DFT results

With r2SCAN+rVV10//rev-vdW-DF2, we obtain for the reaction CH3CCH* → CH2CCH* + H* on Al/Cu-terminated η2-CuAl(001) (axes b < c < a) (remark: the same calculation in rev-vdW-DF2 missed its lab check; the barrier may be too low, as DFT didn't follow the whole path) an activation barrier from the adsorbed reactant of 1.32 eV and an energy of the transition state relative to the gas-phase reactant of -0.61 eV.
Calculations on polar orthorhombic ZrO2 (space group 29) with cation-site Eu at 6.25% and compensating O vacancies on 1.56% of the O sublattice (σ = 0, Zr30Eu2O63 SQS (one configuration), lowest path found for P reversal of 32 f.u., no constraint on the path) with DFT-PBEsol (remark: not checked against measurements) yield a switching barrier of 15.3 meV per formula unit.
Calculations on an O atom (bonded to 1 In, 1 Ga and 2 Zn; 2.83 Å from the defect) at an O vacancy (charge +2; the missing O was bonded to 2 In and 1 Ga; nearest metals In at 2.2 Å, Ga at 2.8 Å, In at 3.0 Å, Zn at 3.2 Å and Ga at 3.3 Å) in amorphous In-Ga-Zn oxide (In:Ga:Zn = 1:3:2) with LAK on r2SCAN geometries (remark: such values missed their lab check; a learned potential made the glass) yield a quadrupole coupling C_Q of ¹⁷O of 1.56 MHz.
Calculations on an O atom (bonded to 4 In at 2.09 to 2.42 Å) in a-InGaZnO (In:Ga:Zn = 3:2:1) (pristine, quenched model 4) with LAK on r2SCAN geometries (remark: such values missed their lab check; a learned potential made the glass) yield a quadrupole coupling C_Q of ¹⁷O of 2.89 MHz.
Calculations on the reaction AlH(CH3)2* → Al(CH3)2* + H* on Al-terminated θ-CuAl2(001) precovered with 2.2 hfac per nm² (1.83 nm² cell, hfac: hexafluoroacetylacetonate) with harmonic transition-state theory on r2SCAN+rVV10//rev-vdW-DF2 (remark: the same calculation in rev-vdW-DF2 missed its lab check on clean surfaces' barriers; the layer has a lower arrangement that the search missed; counts from the reactant's rearranged layer; the search may have missed a lower arrangement of the layer) yield a log10 of the reaction probability per collision from the gas (300 °C, if the layer doesn't block it) of 0.0.
With transition-state theory on r2SCAN+rVV10, we obtain for the reaction Ge-Se + NH3 → Ge-NH2 + H-Se of one molecule with one Ge-Se bond in amorphous GeSe (at one 2.4 Å bond picked as typical, with the attacked Ge bonded to 2 Se and 2 Ge, and the leaving Se to 2 Ge at an angle of 96° to the bond) (remark: not checked against measurements; a learned potential made the glass; other bonds change too; the highest of 2 saddles; rough, as the saddle's unstable mode wasn't resolved; the attacked bond doesn't fully break; no tunnelling or back reaction) a log10 of the rate per bond in s⁻¹ (in equilibrium with the gas at 1 bar, 400 °C) of -7.6 and a log10 of the rate per bond in s⁻¹ (in equilibrium with the gas at 1 bar, 900 °C) of -2.1.
With r2SCAN+rVV10, we obtain for a surface Hf atom (bonded to 4 O and 2 F, and to C of the adsorbate; 1.0 Å below the adsorbate-free surface's top heavy atom) beside intact adsorbed Ru(EtCp)2 on fluorinated monoclinic HfO2(001), with 7.6 bridging F per nm² (coverage 0.95 per nm²) (remark: one of several forms of this termination; the surface is metastable, as it has a lower form) a shortest bond length Hf-O of 1.93 Å, a longest bond length Hf-O of 2.23 Å, a shortest bond length Hf-F of 2.10 Å, a longest bond length Hf-F of 2.15 Å and a bond length Hf-C (to the adsorbate) of 2.83 Å.
Calculations on S_Co at the Si-terminated CoSi2(111)/Ti(0001) coincidence interface (Co-site substitution 1.6 Å from the interfacial plane, one impurity atom per 0.86 nm², supercell of 7:12 surface unit cells, 10.9° in-plane rotation, -2.2% and -2.2% strain applied to Ti) with DFT (r2SCAN) (remark: not checked against measurements; an idealized interface, with no sites tried inside the Ti; the partner has distorted; a lower, rearranged form isn't counted; may depend strongly on the coverage; the host has moments that may be an artifact; the interface was relaxed in a higher electronic state) yield a segregation energy from a substitutional site in bulk CoSi2 (negative if bound) of 0.06 eV.